First-principles data

r2SCAN+rVV10 with HSE06 band edges gives V_Hg in monoclinic Cu2HgSiTe3S [Cm, #8] a (0/-) thermodynamic transition level above the valence band edge of 0.02 eV, a (0/-) thermodynamic transition level below the conduction band edge of 0.77 eV, a (-/2-) thermodynamic transition level above the valence band edge of 0.09 eV and a (-/2-) thermodynamic transition level below the conduction band edge of 0.70 eV.